Calculated properties

At the r²SCAN level, LaSSeY (R3m, No. 160) shows a lattice constant a of 4.079 Å and a lattice constant c of 20.57 Å. According to r²SCAN, Cr substituting for Hf in cubic Hf3N4 (I-43d) (1 in 12) has a lattice constant a of 6.697 Å, a mean distance from the doped site to its 8 nearest neighbours of 2.298 Å and a change in volume per atom of -0.438 %. At the r²SCAN level, double perovskite FeLaNaO6W shows a lattice constant a of 5.512 Å, a lattice constant b of 5.517 Å and a lattice constant c of 7.948 Å. According to PBEsol, Cu substituting for Ni in RuCo2NiAl4 (C2) (1 in 4) has a lattice constant a of 5.787 Å, a lattice constant b of 11.32 Å, a lattice constant c of 2.924 Å, a mean distance from the doped site to its 14 nearest neighbours of 2.681 Å and a change in volume per atom of 0.563 %. According to PBEsol, CsORb (R3m, No. 160) has a lattice constant a of 4.139 Å, a lattice constant c of 19.69 Å, a density of 3.998 g/cm³, a mean distance to the nearest neighbour of 2.759 Å and a shortest distance between two atoms of 2.733 Å. According to r²SCAN, a rhenium-for-manganese substitution in MnMoV2 (P4/mmm, No. 123) (1-in-8 replacement) has a lattice constant a of 4.201 Å, a lattice constant c of 2.982 Å, a mean distance from the doped site to its 8 nearest neighbours of 2.611 Å and a change in volume per atom of 1.008 %. At the r²SCAN level, Cl substituting for Br in RbZn2BO3Br2 (R32) (1 in 8) shows a lattice constant a of 4.984 Å, a lattice constant c of 29.20 Å, a mean distance from the doped site to its nearest neighbour of 2.272 Å and a change in volume per atom of -0.970 %. According to r²SCAN, SrRhAs (P63/mmc) has a lattice constant a of 4.180 Å and a lattice constant c of 9.172 Å. According to r²SCAN+rVV10, Pt substituting for Ge in α-GeSe (Pnma) (12.5% Pt) has a lattice constant a of 10.66 Å, a lattice constant b of 3.954 Å, a lattice constant c of 4.378 Å, a mean distance from the doped site to its 3 nearest neighbours of 2.429 Å and a change in volume per atom of -3.007 %. According to r²SCAN, a selenium-for-oxygen substitution (site 3 of 4) in Ba2O5W (Pnma, No. 62) (1-in-20 replacement) has a lattice constant a of 7.464 Å, a lattice constant b of 5.816 Å, a lattice constant c of 12.25 Å, a mean distance from the doped site to its nearest neighbour of 2.632 Å and a change in volume per atom of 8.307 %. At the PBEsol level, FePt2Ni5 (Cmmm) shows a lattice constant a of 7.216 Å, a lattice constant b of 7.238 Å and a lattice constant c of 3.607 Å. At the PBEsol level, a rhenium-for-tungsten substitution (next to 8 Al and 4 Cu) in Al10CoCuW4 (P4/mmm, No. 123) (25% Re substitution) shows a lattice constant a of 3.747 Å, a lattice constant c of 16.21 Å, a mean distance from the doped site to its 12 nearest neighbours of 2.664 Å and a change in volume per atom of -0.770 %. According to PBEsol, a tin-for-antimony substitution in FeSb3Zr5 (P6_3/mcm, No. 193) (1-in-12 replacement) has a lattice constant a of 8.547 Å, a lattice constant c of 5.725 Å, a mean distance from the doped site to its 13 nearest neighbours of 3.163 Å and a change in volume per atom of 0.162 %. According to PBEsol, neptunium monosulfide (NpS) (Fm-3m, No. 225) has a lattice constant a of 5.418 Å, a density of 11.24 g/cm³, a mean distance to the nearest neighbour of 2.709 Å and a shortest distance between two atoms of 2.709 Å. When it is measured, a = 5.532 Å (NaCl type). According to r²SCAN+D3(BJ), an iodine-for-selenium substitution in S4Se2Sn2Zr (C2/m, No. 12) (1-in-12 replacement) has a lattice constant a of 13.96 Å, a lattice constant b of 3.713 Å, a lattice constant c of 8.827 Å, a mean distance from the doped site to its 3 nearest neighbours of 3.033 Å and a change in volume per atom of 1.626 %. According to r²SCAN+D3(BJ), Mo3ReS6Te2 (P1, No. 1) has a lattice constant a of 3.230 Å, a lattice constant b of 5.639 Å and a lattice constant c of 13.40 Å. According to rVV10, I substituting for Te (site 2 of 3) in Sb4Se3Te3 (Cm) (1 in 9) has a lattice constant a of 7.504 Å, a lattice constant b of 4.286 Å, a lattice constant c of 19.65 Å, a mean distance from the doped site to its 3 nearest neighbours of 3.265 Å and a change in volume per atom of 1.173 %. According to PBEsol, a zinc-for-nickel substitution (site 1 of 6) in Co5Ni6Pt3 (P3m1, No. 156) (16.7% Zn substitution) has a lattice constant a of 2.593 Å, a lattice constant c of 28.51 Å, a mean distance from the doped site to its 12 nearest neighbours of 2.586 Å and a change in volume per atom of 1.189 %. According to r²SCAN, a tin-for-bismuth substitution (site 1 of 2) in dibismuth tetroxide (BiO2) (Pnna, No. 52) (1-in-16 replacement) has a lattice constant a of 5.751 Å, a lattice constant b of 11.97 Å, a lattice constant c of 5.133 Å, a mean distance from the doped site to its 6 nearest neighbours of 2.146 Å and a change in volume per atom of -1.265 %. At the r²SCAN level, W substituting for Nb in Nb2VPd9 (P4/mmm) (1 in 4) shows a lattice constant a of 3.933 Å, a lattice constant c of 11.74 Å, a mean distance from the doped site to its 12 nearest neighbours of 2.767 Å and a change in volume per atom of -0.400 %. At the r²SCAN level, a niobium-for-scandium substitution in Co4Sb2Sc (P4_2/mnm, No. 136) (1-in-4 replacement) shows a lattice constant a of 7.225 Å, a lattice constant c of 4.149 Å, a mean distance from the doped site to its 18 nearest neighbours of 3.176 Å and a change in volume per atom of -1.146 %. According to PBEsol, a vanadium-for-zirconium substitution in N2OZr2 (Immm, No. 71) ((100) biaxial strain ε_∥ = +3% (ordered-cell indexing), 10% V) has a lattice constant a of 3.753 Å, a lattice constant b of 4.112 Å, a lattice constant c of 11.35 Å, a mean distance from the doped site to its 5 nearest neighbours of 1.989 Å and a change in volume per atom of -2.029 %. At the r²SCAN level, Sb substituting for As in Ni5As (C2/m) (1 in 6) shows a lattice constant a of 5.072 Å, a lattice constant b of 6.887 Å, a lattice constant c of 7.643 Å, a mean distance from the doped site to its 8 nearest neighbours of 2.510 Å and a change in volume per atom of 0.852 %. At the HSE06 level, Al substituting for Ga (site 2 of 6) in Ga6As5Sb (Pm) (1 in 24) shows a lattice constant a of 7.057 Å, a lattice constant b of 4.074 Å, a lattice constant c of 9.976 Å, a mean distance from the doped site to its 4 nearest neighbours of 2.473 Å and a change in volume per atom of -0.004 %.